Formula; Space group; Functional; Result
tetragonal Ba2IrPd3Sb4; P-4m2; r2SCAN; "V_zz(Ba) -1.15 ×10²¹ V/m²; EFG asymmetry parameter η at the Ba site 0.82; Ba quadrupolar coupling constant C_Q (absolute value) 6.54 MHz; highest nuclear quadrupole resonance frequency of barium 3.62 MHz"
BaSr2PbS4; Imma; r²SCAN+rVV10; "V_zz(Ba) 1.52 ×10²¹ V/m²; EFG asymmetry parameter η at the Ba site 0.99; Ba quadrupolar coupling constant C_Q (absolute value) 8.68 MHz; highest nuclear quadrupole resonance frequency of barium 4.99 MHz; V_zz(Pb) -1.29 ×10²¹ V/m²; EFG asymmetry parameter η at the Pb site 0.02"
KTe3O6F; R-3; r2SCAN; "V_zz(F) -5.29 ×10²¹ V/m²; EFG asymmetry parameter η at the F site 0.00"
orthorhombic Mg14FeCrO16; Pmmm; r²SCAN+U; "V_zz(Fe) 17.0 ×10²¹ V/m²; EFG asymmetry parameter η at the Fe site 0.29; V_zz(Cr) -8.62 ×10²¹ V/m²; EFG asymmetry parameter η at the Cr site 0.78; Cr quadrupolar coupling constant C_Q (absolute value) 31.3 MHz; highest nuclear quadrupole resonance frequency of chromium 17.2 MHz"
tetragonal Nb4Co5Bi5; I-4; r2SCAN; "V_zz(Nb) -1.07 ×10²¹ V/m²; EFG asymmetry parameter η at the Nb site 0.19; Nb quadrupolar coupling constant C_Q (absolute value) 8.31 MHz; highest nuclear quadrupole resonance frequency of niobium 1.38 MHz"
AgCu4(PO4)3; C2/c; r²SCAN+U; "V_zz(Ag) -5.55 ×10²¹ V/m²; EFG asymmetry parameter η at the Ag site 1"
triclinic C14H18CoN12O8; P-1; r²SCAN+rVV10; "V_zz(Co) -14.4 ×10²¹ V/m²; EFG asymmetry parameter η at the Co site 0.22; Co quadrupolar coupling constant C_Q (absolute value) 146 MHz; highest nuclear quadrupole resonance frequency of cobalt 31.2 MHz"
TlCrP2Se7; C2; r²SCAN+rVV10; "V_zz(Tl) 9.96 ×10²¹ V/m²; EFG asymmetry parameter η at the Tl site 0.78; V_zz(Cr) -0.79 ×10²¹ V/m²; EFG asymmetry parameter η at the Cr site 0.28; Cr quadrupolar coupling constant C_Q (absolute value) 2.87 MHz; highest nuclear quadrupole resonance frequency of chromium 1.45 MHz"
monoclinic AgHfGe2O7; C2; r2SCAN; "V_zz(Ag) -11.7 ×10²¹ V/m²; EFG asymmetry parameter η at the Ag site 0.15; V_zz(Hf) 14.6 ×10²¹ V/m²; EFG asymmetry parameter η at the Hf site 0.23; Hf quadrupolar coupling constant C_Q (absolute value) 1189 MHz; highest nuclear quadrupole resonance frequency of hafnium 253 MHz"
Sb3SeBr7; P3m1; r²SCAN+rVV10; "V_zz(Sb) -12.1 ×10²¹ V/m²; EFG asymmetry parameter η at the Sb site 0.04; Sb quadrupolar coupling constant C_Q (absolute value) 159 MHz; highest nuclear quadrupole resonance frequency of antimony 47.8 MHz; V_zz(Se) -1.04 ×10²¹ V/m²; EFG asymmetry parameter η at the Se site 0.00"
orthorhombic Ta3FeB7; Cmcm; r2SCAN; "V_zz(Fe) -1.83 ×10²¹ V/m²; EFG asymmetry parameter η at the Fe site 0.32"
Ag2Cr2TiS6; P-31m; r2SCAN; "V_zz(Ag) -2.73 ×10²¹ V/m²; EFG asymmetry parameter η at the Ag site 0.00; V_zz(Cr) -0.055 ×10²¹ V/m²; EFG asymmetry parameter η at the Cr site 0.01; Cr quadrupolar coupling constant C_Q (absolute value) 0.199 MHz; highest nuclear quadrupole resonance frequency of chromium 0.099 MHz"
orthorhombic La2Rh5Ga4; Fmmm; r2SCAN; "V_zz(La) 11.2 ×10²¹ V/m²; EFG asymmetry parameter η at the La site 0.87; La quadrupolar coupling constant C_Q (absolute value) 55.6 MHz; highest nuclear quadrupole resonance frequency of lanthanum 10.9 MHz; V_zz(Ga) -9.76 ×10²¹ V/m²; EFG asymmetry parameter η at the Ga site 0.57"
SrLaRhO4; I4mm; r2SCAN; "V_zz(Sr) -5.02 ×10²¹ V/m²; EFG asymmetry parameter η at the Sr site 0.00; Sr quadrupolar coupling constant C_Q (absolute value) 37.0 MHz; highest nuclear quadrupole resonance frequency of strontium 6.17 MHz; V_zz(La) -11.4 ×10²¹ V/m²; EFG asymmetry parameter η at the La site 0.00"
cubic NdCu4Ag; F-43m; r2SCAN; "V_zz(Nd) 0.00 ×10²¹ V/m²; V_zz(Cu) -3.78 ×10²¹ V/m²; EFG asymmetry parameter η at the Cu site 0.00; Cu quadrupolar coupling constant C_Q (absolute value) 20.1 MHz; highest nuclear quadrupole resonance frequency of copper 10.1 MHz; V_zz(Ag) 0.00 ×10²¹ V/m²"
La4Sb3Te; I4/mmm; r²SCAN+rVV10; "V_zz(Te) 0.58 ×10²¹ V/m²; EFG asymmetry parameter η at the Te site 0.00"
Fr2Mg2Po3; C2/m; r²SCAN+rVV10; "V_zz(Fr) 14.2 ×10²¹ V/m²; EFG asymmetry parameter η at the Fr site 0.84; V_zz(Mg) -0.32 ×10²¹ V/m²; EFG asymmetry parameter η at the Mg site 0.74; Mg quadrupolar coupling constant C_Q (absolute value) 1.54 MHz; highest nuclear quadrupole resonance frequency of magnesium 0.424 MHz"
CaNi2O4; C2/m; r²SCAN+U; "V_zz(Ca) 2.27 ×10²¹ V/m²; EFG asymmetry parameter η at the Ca site 0.30; Ca quadrupolar coupling constant C_Q (absolute value) 2.24 MHz; highest nuclear quadrupole resonance frequency of calcium 0.476 MHz"
monoclinic Ag8Au2Sn; C2/m; r2SCAN; "V_zz(Sn) -3.61 ×10²¹ V/m²; EFG asymmetry parameter η at the Sn site 0.28"
tetragonal Li6TeS2; I4/mmm; r2SCAN; "V_zz(Te) 11.4 ×10²¹ V/m²; EFG asymmetry parameter η at the Te site 0.00; V_zz(S) -1.16 ×10²¹ V/m²; EFG asymmetry parameter η at the S site 0.00; S quadrupolar coupling constant C_Q (absolute value) 1.94 MHz; highest nuclear quadrupole resonance frequency of sulfur 0.971 MHz"
MnNi2Cu; I-4m2; r2SCAN; "V_zz(Mn) 0.81 ×10²¹ V/m²; EFG asymmetry parameter η at the Mn site 0.00; Mn quadrupolar coupling constant C_Q (absolute value) 6.48 MHz; highest nuclear quadrupole resonance frequency of manganese 1.94 MHz; V_zz(Cu) -0.57 ×10²¹ V/m²; EFG asymmetry parameter η at the Cu site 0.34"
monoclinic Lu(SeO3)F; P21/m; r2SCAN; "V_zz(F) 4.58 ×10²¹ V/m²; EFG asymmetry parameter η at the F site 0.22"
hexagonal Nb5Al3B; P63/mcm; r2SCAN; "V_zz(Al) -2.20 ×10²¹ V/m²; EFG asymmetry parameter η at the Al site 0.60; Al quadrupolar coupling constant C_Q (absolute value) 7.81 MHz; highest nuclear quadrupole resonance frequency of aluminum 2.21 MHz; V_zz(B) 0.54 ×10²¹ V/m²; EFG asymmetry parameter η at the B site 0.00"
monoclinic YIn5I8; C2; r²SCAN+rVV10; "V_zz(Y) 4.25 ×10²¹ V/m²; EFG asymmetry parameter η at the Y site 0.68"